First-principles data

monoclinic strontium metaborate (P21/c) was studied in HSE, where its computed bandgap energy equals 8.09 eV. Within HSE06+D3, trigonal Ca2S3Sb2Te2 (P-3m1) is found to have a computed bandgap energy of 1.27 eV. Within HSE, pyrite-type magnesium ditelluride is found to have a computed bandgap energy of 1.82 eV. Within r2SCAN+D4, trigonal C2Cl2Hf4N (P-3m1) is found to have a computed bandgap energy of 0.00 eV.